Computed values

With HSE06 hybrid DFT, we obtain for B on Si's site next to B on Si's site in 3C-SiC in F-43m (3C polytype, charge -1, spin 1/2, about Cs symmetry, nucleus: Si with 4 C at 1.88 to 1.90 Å, 4.92 Å from the atom with the most spin, mean of 2 alike) a net spin on the atom (in its Voronoi cell) of 0.009 electrons, a net s spin on the atom (in its PAW sphere) of 0.001 electrons, a net p spin on the atom (in its PAW sphere) of 0.006 electrons and a net d spin on the atom (in its PAW sphere) of 0.001 electrons.
With HSE06 hybrid DFT, we obtain for a defect pair of substitutional niobium on the hafnium site and an oxygen vacancy in monoclinic HfO<sub>2</sub> in P2<sub>1</sub>/c, #14 (charge -2, spin 1/2, on the O site with 4 Hf at a mean 2.20 Å, about C1 symmetry, nucleus: Hf with 7 O at 2.04 to 2.28 Å, 3.45 Å from the atom with the most spin) a net spin on the atom (in its Voronoi cell) of 0.002 electrons and a net d spin on the atom (in its PAW sphere) of 0.001 electrons.
Calculations on La on Zr's site next to La on Zr's site in ZrSiO4 in I41/amd (charge +2, spin 2, about C2 symmetry, nucleus: Si with 4 O at 1.60 to 1.65 Å, 1.65 Å from the atom with the most spin, mean of 2 alike) with HSE06 hybrid DFT (remark: the defect's images may have set the spin's place) yield a net spin on the atom (in its Voronoi cell) of -0.010 electrons, a net s spin on the atom (in its PAW sphere) of -0.003 electrons and a net p spin on the atom (in its PAW sphere) of -0.008 electrons.
Calculations on Bi on Ge's site next to a vacancy of Ge in diamond-cubic Ge in Fd-3m (at the measured lattice, charge 0, spin 1/2, about Cs symmetry, nucleus: Ge with 3 Ge at 2.47 to 2.50 Å, with the most spin, mean of 2 alike) with PBEsol on HSE06 geometries (remark: probably depends on the cell's size; sensitive to the k-mesh) yield a net spin on the atom (in its Voronoi cell) of 0.114 electrons.
With r2SCAN on HSE06 geometries, we obtain for Co on Ga's site in wurtzite GaN in P63mc (charge +1, spin 5/2, about C3v symmetry, nucleus: Co with 4 N at 1.90 to 1.91 Å, part of the defect and with the most spin) a net spin on the atom (in its Voronoi cell) of 3.036 electrons.
With DD-PBE0 on HSE06 geometries, we obtain for substitutional niobium on the silicon site in beta-Si<sub>3</sub>N<sub>4</sub> (charge -1, spin 1, about Cs symmetry, nucleus: Si with 4 N at 1.67 to 1.78 Å, 2.84 Å from the atom with the most spin) a net spin on the atom (in its Voronoi cell) of 0.022 electrons.
Calculations on a defect pair of a substitutional zinc impurity and a chromium interstitial defect in Si (charge +1, spin 3/2, about C3v symmetry, nucleus: Si with 4 Si at 2.35 to 2.37 Å, 6.03 Å from the atom with the most spin, mean of 6 alike) with DD-PBE0 on HSE06 geometries (remark: may be spin-contaminated) yield a net spin on the atom (in its Voronoi cell) of -0.014 electrons.
With DD-PBE0 on HSE06 geometries, we obtain for a defect pair of substitutional scandium on the hafnium site and a hydrogen interstitial defect in HfZrO<sub>4</sub> in Pc, #7 (polar orthorhombic phase, Hf and Zr in alternate (001) planes, charge -1, spin 1/2, about C1 symmetry, nucleus: Zr with 7 O at 2.05 to 2.25 Å, 3.54 Å from the atom with the most spin) (remark: this charge is never the stable one) a net spin on the atom (in its Voronoi cell) of 0.018 electrons.
Calculations on a defect pair of substitutional gallium on the tin site and substitutional nitrogen on the oxygen site in tetragonal rutile SnO<sub>2</sub> (charge -1, spin 1/2, about C2v symmetry, nucleus: Sn with 5 O at 2.07 to 2.09 Å and 1 N at 2.11 Å, 2.11 Å from the atom with the most spin, mean of 2 alike) with HSE06 hybrid DFT yield a net spin on the atom (in its Voronoi cell) of -0.005 electrons, a net s spin on the atom (in its PAW sphere) of -0.009 electrons, a net p spin on the atom (in its PAW sphere) of -0.008 electrons, a net d spin on the atom (in its PAW sphere) of 0.003 electrons and a net f spin on the atom (in its PAW sphere) of 0.004 electrons.
With DD-PBE0 on HSE06 geometries, we obtain for substitutional tantalum on the zirconium site in m-ZrO<sub>2</sub> (charge 0, spin 1/2, about C1 symmetry, nucleus: Zr with 7 O at 2.06 to 2.27 Å, 3.47 Å from the atom with the most spin) a net spin on the atom (in its Voronoi cell) of 0.013 electrons.
Calculations on substitutional arsenic on the gallium site in GaP (charge -1, spin 1/2, about C3v symmetry, nucleus: Ga with 4 P at 2.35 to 2.37 Å, 3.14 Å from the atom with the most spin, mean of 3 alike) with HSE06 hybrid DFT yield a net spin on the atom (in its Voronoi cell) of 0.009 electrons, a net s spin on the atom (in its PAW sphere) of -0.002 electrons, a net p spin on the atom (in its PAW sphere) of -0.005 electrons and a net d spin on the atom (in its PAW sphere) of 0.008 electrons.
Calculations on substitutional gold on the titanium site in tetragonal SrTiO<sub>3</sub> (charge -2, spin 1/2, about C1 symmetry, nucleus: Ti with 6 O at 1.81 to 2.03 Å, 3.92 Å from the atom with the most spin) with HSE06 hybrid DFT (remark: this charge is never the stable one; some of the distortion may be the host's own) yield a net spin on the atom (in its Voronoi cell) of 0.024 electrons, a net s spin on the atom (in its PAW sphere) of 0.002 electrons, a net p spin on the atom (in its PAW sphere) of 0.003 electrons and a net d spin on the atom (in its PAW sphere) of 0.025 electrons.
With r2SCAN on HSE06 geometries, we obtain for a defect pair of substitutional oxygen on the arsenic site and substitutional selenium on the arsenic site in GaAs (charge +1, spin 1/2, about Cs symmetry, nucleus: Se with 4 Ga at 2.54 to 2.58 Å, part of the defect, 2.58 Å from the atom with the most spin) (remark: this charge is never the stable one) a net spin on the atom (in its Voronoi cell) of 0.053 electrons.
Calculations on Al on B's site next to N on B's site in h-BN in P63/mmc (at the measured lattice, charge +1, spin 1/2, about C1 symmetry, nucleus: Al with 4 N at 1.74 to 2.04 Å, part of the defect, 2.75 Å from the atom with the most spin) with r2SCAN on HSE06 geometries yield a net spin on the atom (in its Voronoi cell) of 0.014 electrons.
Calculations on a defect pair of substitutional fluorine on the oxygen site and substitutional zirconium on the lanthanum site in hexagonal La<sub>2</sub>O<sub>3</sub> in P-3m1, #164 (charge +1, spin 1/2, on the O site with 6 La at a mean 2.73 Å, about C1 symmetry, nucleus: La with 7 O at 2.34 to 2.78 Å, 6.39 Å from the atom with the most spin) with r2SCAN on HSE06 geometries yield a net spin on the atom (in its Voronoi cell) of 0.004 electrons.
With HSE06 hybrid DFT, we obtain for substitutional gallium on the phosphorus site in InP (charge 0, spin 1, about C3v symmetry, nucleus: P with 4 In at 2.53 to 2.56 Å, 4.34 Å from the atom with the most spin, mean of 3 alike) (remark: the ground state is unsure) a net spin on the atom (in its Voronoi cell) of 0.026 electrons, a net s spin on the atom (in its PAW sphere) of 0.001 electrons, a net p spin on the atom (in its PAW sphere) of 0.013 electrons and a net d spin on the atom (in its PAW sphere) of 0.001 electrons.
With HSE06 hybrid DFT, we obtain for Al on Y's site next to Ge on Y's site in cubic Y2O3 in Ia-3 (charge 0, spin 1/2, on the Y site with 6 O at a mean 2.28 Å and the Y site with 6 O at a mean 2.28 Å, about C1 symmetry, nucleus: Y with 6 O at 2.25 to 2.37 Å, 3.79 Å from the atom with the most spin) (remark: this charge is never the stable one) a net spin on the atom (in its Voronoi cell) of 0.006 electrons, a net s spin on the atom (in its PAW sphere) of 0.001 electrons, a net p spin on the atom (in its PAW sphere) of 0.004 electrons, a net d spin on the atom (in its PAW sphere) of 0.004 electrons and a net f spin on the atom (in its PAW sphere) of 0.001 electrons.
Calculations on a defect pair of substitutional magnesium on the indium site and substitutional magnesium on the indium site in cubic In<sub>2</sub>O<sub>3</sub> (charge -1, spin 1/2, on the In site with 6 O at a mean 2.18 Å and the In site with 6 O at a mean 2.19 Å, about C1 symmetry, nucleus: Mg with 6 O at 2.10 to 2.18 Å, part of the defect, 2.1 Å from the atom with the most spin) with r2SCAN on HSE06 geometries (remark: this charge is never the stable one) yield a net spin on the atom (in its Voronoi cell) of -0.007 electrons.
With r2SCAN on HSE06 geometries, we obtain for Sn on Si's site next to Zr on Si's site in alpha-quartz SiO2 in P3221 (charge +1, spin 1/2, about C1 symmetry, nucleus: Sn with 4 O at 1.90 to 2.01 Å, part of the defect, 2.01 Å from the atom with the most spin) a net spin on the atom (in its Voronoi cell) of -0.009 electrons.
Calculations on a defect pair of substitutional tin on the germanium site and a hydrogen interstitial defect in zinc-blende SiGe (an ordered alloy, charge 0, spin 1/2, about C3v symmetry, nucleus: Si with 4 Ge at 2.40 Å, 6.14 Å from the atom with the most spin, mean of 3 alike) with PBEsol on HSE06 geometries (remark: this charge is never the stable one; sensitive to the k-mesh) yield a net spin on the atom (in its Voronoi cell) of 0.010 electrons.
With DD-PBE0 on HSE06 geometries, we obtain for substitutional gold on the aluminum site in AlN (charge +2, spin 1, about C3v symmetry, nucleus: Au with 4 N at 2.07 to 2.10 Å, part of the defect, 2.09 Å from the atom with the most spin) a net spin on the atom (in its Voronoi cell) of 0.409 electrons.
With DD-PBE0 on HSE06 geometries, we obtain for substitutional cobalt on the aluminum site in alpha-Al<sub>2</sub>O<sub>3</sub> (charge -2, spin 1, about C3 symmetry, nucleus: Co with 6 O at 2.04 to 2.18 Å, part of the defect and with the most spin) a net spin on the atom (in its Voronoi cell) of 1.895 electrons.
With HSE06 hybrid DFT, we obtain for substitutional tungsten on the titanium site in rutile TiO<sub>2</sub> (charge 0, spin 1, about Cs symmetry, nucleus: Ti with 6 O at 1.93 to 2.00 Å, 3.56 Å from the atom with the most spin) a net spin on the atom (in its Voronoi cell) of 0.043 electrons, a net s spin on the atom (in its PAW sphere) of 0.004 electrons, a net p spin on the atom (in its PAW sphere) of 0.002 electrons and a net d spin on the atom (in its PAW sphere) of 0.040 electrons.